First-principles data

- HfO2 (polar orthorhombic Pca2₁) doped with Ca on 3.12% of the cation sublattice and charge-balanced by vacancies on 1.56% of O sites, (001) film at +3% biaxial strain, one quasi-random Hf31CaO63 cell, uniform polarization reversal with the polar and spacer layers swapping roles: r2SCAN+rVV10 (remark: not checked against measurements) energy of the reversed state relative to the start, with the dopants left in place 6.2 meV per formula unit, spontaneous polarization (half the charge switched along c) 37.8 μC/cm²
- ZrO2 (polar orthorhombic Pca2₁) doped with Mn on 9.38% of the cation sublattice and charge-balanced by vacancies on 4.69% of O sites, stress-free, one quasi-random Zr29Mn3O61 cell, uniform polarization reversal through the tetragonal structure: DFT (LDA) (remark: not checked against measurements; a more distorted form of the stress-free polar phase is lower; an electronic state is unsure; the tetragonal structure is no minimum here, so the path may pass by others) energy of the reversed state relative to the start, with the dopants left in place 8.1 meV per formula unit, spontaneous polarization (half the charge switched along c) 41.0 μC/cm²
- ZrO2:(In,Ta) in the polar Pca2₁ phase, on 3.12% and 3.12% of cation sites respectively, stress-free, one quasi-random Zr30InTaO64 cell, uniform polarization reversal with the polar and spacer layers swapping roles: DFT (r2SCAN) (remark: not checked against measurements) energy of the reversed state relative to the start, with the dopants left in place -0.4 meV per formula unit, spontaneous polarization (half the charge switched along c) 51.3 μC/cm²
- Hf0.5Zr0.5O2:(Ga,Ta) in the polar Pca2₁ phase, on 6.25% and 6.25% of cation sites respectively, stress-free, one quasi-random Hf14Zr14Ga2Ta2O64 cell, uniform polarization reversal with the polar and spacer layers swapping roles: DFT-PBEsol (remark: not checked against measurements) energy of the reversed state relative to the start, with the dopants left in place 8.1 meV per formula unit, spontaneous polarization (half the charge switched along c) 50.2 μC/cm²